According to HSE06@PBE, indium substituting for lead (5-fold site) in lanarkite (O5Pb2S) (x_In = 12.5%) has a calculated ε(lowest unoccupied) − ε(highest occupied) of 1.653 eV, a total spin magnetic moment of the cell of 1 Bohr magnetons and a maximum local spin moment of 0.282 Bohr magnetons.